Simulation summary

- LaY3O6 [Cm], -0.8% uniaxial strain along [001]: DFT (PBEsol) electron effective mass m* 1.00 mₑ
- CuAlAsCl [R3m]: DFT (r2SCAN) electron effective mass m* 0.24 mₑ
- ordered MoS1.5Te0.5 [Imm2]: PBE+D3(BJ) electron effective mass m* 0.64 mₑ
- ordered GaSe0.875S0.125 [P3m1], -3.6% biaxial strain in the (0001) plane, other dimensions held: PBE+D3 electron effective mass m* 0.50 mₑ